DFT results

gaseous BiCl2⁺, singlet, cation of: bismuth dichloride by ωB97X-D3(BJ) -> zero-point energy 0.060 eV
wolfram (W) (Im-3m, No. 229), substitutional Ni (W site) at the mixed-character 1/2⟨111⟩ dislocation with 71° between line and Burgers vector, dislocation with b = 1/2⟨111⟩ lying along ⟨111⟩ in the (110) slip plane, defect–image distance 8.2 Å along the line by DFT (PBEsol) -> dNN(Ni) in the bulk 2.71 Å, net charge on the nickel atom from Löwdin population analysis, in the bulk 0.48 e
non-crystalline In–Ga–Zn oxide with [In]:[Ga]:[Zn] = 1:2:1, Zn atom (bonded to 4 O; 2.70 Å from the defect) at an O vacancy (charge +2; the missing O was bonded to 3 Ga; nearest metals Ga at 2.0 Å, Ga at 2.1 Å, Ga at 2.2 Å, Zn at 2.7 Å and Zn at 3.1 Å) by HSE06 on r2SCAN geometries (remark: such values missed their lab check; a learned potential made the glass) -> C_Q(⁶⁷Zn) 35.4 MHz
2H-tungsten(IV) selenide, Ge_W defect, chemical potentials referenced to the elemental phases by r2SCAN+rVV10 with HSE06 band edges (remark: not checked against measurements) -> midgap formation energy 4.16 eV, favoured charge state with the Fermi energy at the middle of the band gap -1 e
Ce-substituted HfO2 (monoclinic, P21/c) with a Ce cation fraction of 6.25%, film constrained in plane to the (001) net of the polar phase, biaxially strained by +1%, own lowest-energy orientation, alloy modeled by one Hf30Ce2O64 SQS by DFT (PBEsol) (remark: not checked against measurements) -> mean static dielectric constant at fixed strain 19.8, zero-frequency out-of-plane permittivity, strain-clamped, with the long axis along the film normal and an in-plane twofold axis 16.5, ε∞ (mean) 5.14, minimum principal static dielectric constant (clamped, constant strain) 16.3, intermediate principal value of the clamped static dielectric tensor 21.1, highest principal static k value at fixed strain 22.0
tetragonal (P42/nmc) Hf0.5Zr0.5O2:La with La at a cation-site fraction of 6.25% and compensating V_O at an O-site fraction of 1.56%, fully relaxed Hf15Zr15La2O63 supercell, one special quasi-random structure by r2SCAN+rVV10 (remark: not checked against measurements; the tetragonal cell is distorted, and is tetragonal only on average; the atoms moved further after the cell was relaxed, which leaves some stress) -> ε∞ (mean) 4.88
vacuum-separated HfO2 (001) slab containing 8 cation planes and constructed from the antipolar orthorhombic structure (space group Pbca), indices defined for lattice constants 10.0, 5.2, 5.0 Å, nothing adsorbed by r2SCAN+rVV10 (remark: not checked against measurements) -> d_1,2 (cation layers numbered from the surface, mean of both surfaces) 2.273 Å, d_2,3 (cation layers numbered from the surface, mean of both surfaces) 2.568 Å, d_3,4 (cation layers numbered from the surface, mean of both surfaces) 2.518 Å, d_4,5 (cation layers numbered from the surface, mean of both surfaces) 2.523 Å
α-quartz germanium(IV) oxide, F_O defect, charge 0, spin 1/2, about C1 symmetry, nucleus: O with 2 Ge at 1.73 to 1.76 Å, 3.42 Å from the atom with the most spin by HSE06 hybrid DFT (remark: this charge is never the stable one) -> ¹⁷O A-tensor eigenvalue of smallest magnitude -14.8 MHz, ¹⁷O A-tensor eigenvalue of intermediate magnitude -15.1 MHz, largest-magnitude principal value of the ¹⁷O hyperfine tensor -17.5 MHz, core spin-polarisation contribution to A_iso(¹⁷O) 0.08 MHz